- Mn$_{2}$PAs (space group Pmn2$_{1}$, #31), +1.5% biaxial strain parallel to (001): DFT (PBEsol) lattice constant a 3.279 Å, lattice constant b 5.379 Å, lattice constant c 5.809 Å, density 6.994 g/cm³, mean distance to the nearest neighbour 2.295 Å, shortest distance from As to its first shell of neighbours 2.348 Å
- tantalum niobium tungsten carbide (TaNbWC$_{3}$) (space group P3m1, #156), -1.5% uniaxial strain parallel to [0001]: r2SCAN meta-GGA lattice constant a 3.153 Å, lattice constant c 7.563 Å, density 12.59 g/cm³, mean distance to the nearest neighbour 2.204 Å, shortest distance from W to its first shell of neighbours 2.180 Å, longest distance from W to its first shell of neighbours 2.200 Å